Simulation summary

With DFT-PBEsol, we obtain for Hf2V3Ni intermetallic [R-3m, #166] a heat of formation of -0.18 eV atom⁻¹.
Calculations on Rh3NiGa2 intermetallic [P-3m1, #164] (+0.75% shear deformation between [0001] and [11-20]) with DFT (r2SCAN) yield an average nearest-neighbor distance of 2.541 angstrom, a shortest bond length from Ni to its first coordination sphere of 2.575 angstrom and a longest Ni bond length in the first coordination shell of 2.944 angstrom.
With HSEsol, we obtain for La3Hg2 intermetallic [I4/mmm, #139] a lowest q = 0 optical phonon frequency ν_opt (minus sign if imaginary) of 33.30 cm⁻¹.
With DFT (r2SCAN), we obtain for K3RbZnAs2 (potassium rubidium zinc arsenide) [R3m, #160] (remark: doubtful) an average ε∞ of 4.528 and a mean long-wavelength refractive index of 2.128.
Calculations on TiRu4 intermetallic [I4/m, #87] with DFT-PBEsol yield an elastic constant C33 of 407.0 GPa, an elastic constant C44 of 141.9 GPa, a Drude plasma energy ħω_p averaged over directions of 5.356 eV, an intraband plasma frequency ωp (E ∥ ab) of 5.098 eV, an ωp ∥ c of 5.838 eV and an orientationally averaged ρλ figure of merit of 6.469 10⁻¹⁶ Ω m².
With DFT-PBEsol, we obtain for SrMgCu2Ag2 intermetallic [P-3m1, #164] a density of states N(E) averaged over approximately EF ± 0.2 eV of 0.401 states/eV per atom, a modulus of rigidity (Hill average) of 19.45 GPa, an aggregate Young's modulus Y (VRH) of 52.61 GPa, an elastic constant C11 of 106.3 GPa, an elastic constant C12 of 75.37 GPa and an elastic constant C13 of 31.38 GPa.
Calculations on MoIr intermetallic [P4/mmm, #123] with hybrid DFT (HSE06) yield a density of states N(E) averaged over approximately EF ± 0.2 eV of 0.360 states/eV per atom and a ⟨vF⟩ of 9.687 10⁵ m/s.
With hybrid DFT (HSE06), we obtain for ZnPt5 [C2/m] a lowest q = 0 optical phonon frequency ν_opt (minus sign if imaginary) of 61.47 cm⁻¹.
With DFT-PBEsol, we obtain for Na2InAlS4 (sodium indium aluminum sulfide) [I-4, #82] a mean atomic volume of 24.1 Å³/atom.
With DFT (r2SCAN), we obtain for CaPtLi2 intermetallic [P4/mmm, #123] (at the lattice parameters of CaPtAu2) a (ρλ)_c of 9.499 10⁻¹⁶ Ω m².
Calculations on Pb4HgSTe4 [R3m, #160] with hybrid DFT (HSE06) (remark: doubtful: it includes the strain energy of another functional's geometry) yield a heat of formation of -0.37 eV atom⁻¹.
Calculations on MgY2Ag [P4/mmm] with hybrid DFT (HSE06) yield a density of states N(E) averaged over approximately EF ± 0.2 eV of 0.677 states/eV per atom, a ⟨vF⟩ of 3.997 10⁵ m/s, a modulus of rigidity (Hill average) of 29.27 GPa, an aggregate Young's modulus Y (VRH) of 73.92 GPa, an elastic constant C11 of 83.69 GPa and an elastic constant C12 of 43.45 GPa.
With DFT-PBEsol, we obtain for Ni2CuSi (nickel copper silicide) [I4/mmm, #139] a density of states N(E) averaged over approximately EF ± 0.2 eV of 0.497 states/eV per atom, a ⟨vF⟩ of 5.253 10⁵ m/s, a modulus of rigidity (Hill average) of 67.90 GPa, an aggregate Young's modulus Y (VRH) of 184.6 GPa, an elastic constant C11 of 274.2 GPa and an elastic constant C12 of 176.2 GPa.
Calculations on KRbLi2ZrTe4 [P2, #3] with DFT-PBEsol yield an average ε∞ of 5.195 and a mean long-wavelength refractive index of 2.279.
Calculations on TaNbSi2As2 [P4mm, #99] with hybrid DFT (HSE06) (remark: without LO-TO splitting) yield a highest phonon wavenumber at q = 0 (without LO–TO splitting) of 426 cm⁻¹.
Calculations on Mo2O2Br7Cl [P1, #1] with rVV10 yield a CBM effective mass of 0.77 mₑ.
Calculations on V2ReCuAs2 (vanadium rhenium copper arsenide) [Imma, #74] with DFT-PBEsol yield a heat of formation of -0.16 eV atom⁻¹.
With r2SCAN+D3(BJ), we obtain for InGaSTe [P-3m1, #164] a mean atomic volume of 28.1 Å³/atom.
With DFT-PBEsol, we obtain for Li4MgZn3As4 [P-43m] an optical birefringence (extraordinary minus ordinary) of 0.000.
Calculations on 2H-copper(I) aluminate [P6_3/mmc, #194] with mBJ yield a theoretical band-gap energy of 2.17 eV.
With DFT (r2SCAN), we obtain for InGa3As2Sb2 [R3m] (-1.5% biaxial strain in the (11-20) plane) (remark: without LO-TO splitting) a highest phonon wavenumber at q = 0 (without LO–TO splitting) of 262 cm⁻¹.
Calculations on Sc2CF2 [R-3m, #166] (+2.25% (0001) biaxial strain, out-of-plane dimension fixed) with HSE06+D3 yield a theoretical band-gap energy of 2.06 eV.
Calculations on Nb4Li3 [P6/mmm] with MACE-MPA-0 (machine-learned potential) yield a lowest q = 0 optical phonon frequency ν_opt (minus sign if imaginary) of 41.53 cm⁻¹.
Calculations on MgSO4 [I-4] (+1% uniaxial strain along [001]) with HSE06+BSE yield a binding energy of the first direct exciton of 2.026 eV and a real part of the complex refractive index at 589 nm with excitonic effects of 1.492. Experimentally, unstrained MgSO4 (phase not stated) has a refractive index of 1.56 (293 K).
Calculations on ordered GaTe0.5S0.5 [C2/m, #12] with PBEsol+D3(BJ) (remark: doubtful: it includes the strain energy of another functional's geometry) yield a heat of formation of -0.44 eV atom⁻¹.
With PET-MAD-S 1.6 (machine-learned potential), we obtain for Pd5InAs (palladium indium arsenide) [P4/mmm, #123] a heat of formation of -0.53 eV atom⁻¹.
Calculations on titanium orthosilicate (TiSiO4) [Cmmm, #65] with DFT (r2SCAN) yield a hole effective mass mh* harmonically averaged over directions of 1.759 mₑ.
Calculations on Fe3CoNi2Ge2 (iron cobalt nickel germanide) [Fmmm, #69] with DFT-PBEsol yield a heat of formation of -0.17 eV atom⁻¹.
With SG4, we obtain for zinc germanium diarsenide (ZnGeAs2) [Pna2_1, #33] a heat of formation of -0.08 eV atom⁻¹. Experimentally, ZnGeAs2 (I-42d) has a formation enthalpy of -73.2 kJ/mol, or -0.19 eV/atom.
Calculations on calcium dioxide (CaO2) [Cmcm, #63] (at the lattice parameters of SrO2) with DD-r2SCANH yield a theoretical band-gap energy of 6.42 eV.
Calculations on TaMoVCrC2 [P4mm] with LAK yield a heat of formation of -0.20 eV atom⁻¹.
Calculations on ordered Ga0.2Al0.8P [I-4m2, #119] with DFT-PBEsol yield a heat of formation of -0.54 eV atom⁻¹.